amorphous oxide of In and Zn in the atomic ratio 1:5, Zn atom (with a share of the trapped electrons; neighbours O at 1.96 and 1.96 Å; nearest metal Zn at 2.47 Å; 1.36 Å from the defect) at an O vacancy (charge 0; the missing O was bonded to 4 Zn; nearest metals Zn at 1.4 Å, Zn at 1.7 Å, Zn at 2.1 Å, Zn at 2.5 Å and Zn at 3.6 Å) | HSE06 ΔSCF on r2SCAN geometries (remark: not checked against measurements; a learned potential made the glass) | Zn 2p core-level binding energy shift relative to the Zn average in the defect-free film: 0.73 eV
gaseous GeH2MeCl, name: chloro(methyl)germane | B2GP-PLYP-D3(BJ)//ωB97X-D3(BJ) (remark: not checked against measurements; the ion is at best metastable) | anion VDE: 2.04 eV
amorphous InGaZnO$_{4}$ quenched at 270 K/ps, O atom (neighbours Ga at 1.87 Å (which has 3 O), Zn at 2.04 Å (4 O), In at 2.18 Å (5 O), In at 2.29 Å (6 O); 3.25 Å from the defect) at an O vacancy (charge 0; the missing O was bonded to 1 In and 2 Ga; nearest metals Ga at 1.7 Å, In at 2.0 Å, Ga at 2.1 Å, Ga at 3.0 Å and Zn at 3.3 Å) | LAK ΔSCF on r2SCAN geometries (remark: not checked against measurements; a learned potential made the glass) | O 1s core-level binding energy shift relative to the O average in the defect-free film: -0.53 eV
Ru(0001), with a full layer of H in fcc hollows, surface Ru atom (bonded to 2 H and 9 Ru, and to Hf of the adsorbate; level with the adsorbate-free surface's top heavy atom; one of 2 alike) beside intact adsorbed Hf(NMe2)4, coverage 0.99 per nm² | r2SCAN on r2SCAN+rVV10 geometries (remark: partly dissociated, with a bond stretched by over 18%; a bond of the surface opens) | ground-state Bader charge of Ru: -0.09 e | net Bader charge of the core-ionized ruthenium atom, core-hole charge included: -0.37 e
amorphous oxide of In and Ga in the atomic ratio 1:2, In atom (with a share of the trapped electrons; neighbours O at 2.20, 2.20, 2.22 and 2.40 Å; nearest metal Ga at 2.91 Å; 1.76 Å from the defect) at an O vacancy (charge 0; the missing O was bonded to 1 In and 3 Ga; nearest metals In at 1.8 Å, Ga at 1.9 Å, Ga at 2.3 Å, Ga at 2.3 Å and Ga at 3.2 Å) | HSE06 on r2SCAN geometries (remark: such values missed their lab check, which had only other elements; a learned potential made the glass) | ¹¹⁵In NQCC (C_Q): 377 MHz | EFG asymmetry parameter η: 0.81
vapor-phase elimination of atomic Cl from SnCl$_{2}$I$_{2}$ to give SnClI$_{2}$ | r2SCAN-D4//ωB97X-D3(BJ) (remark: not checked against measurements) | D_0: 3.34 eV
OH-terminated α-Al$_{2}$O$_{3}$(1$\bar{1}$02) with 4.1 terminal OH nm⁻² and 4.1 bridging OH nm⁻², band of the O-H stretch of hydrogen-bonded OH bonded to three Al (5 modes per cell), 1.2 nm² cell | r2SCAN+rVV10 (remark: such values missed their lab check in r2SCAN+rVV10; rough for a hydrogen-bonded group) | anharmonic vibrational frequency in the Morse approximation: 2520 cm^-1
TiSi$_{2}$ [#70], (111) facet, outer planes as cut: Si/Si/Si/Ti at depths of 0.0/0.3/1.2/1.5 Å, axes: 4.8 × 8.3 × 8.5 Å | r2SCAN+rVV10//rev-vdW-DF2 (remark: not checked against measurements) | work function: 5.05 eV; vs experimental value: TiSi2 (Fddd): work function 4 eV (approximate mid-value of reported values)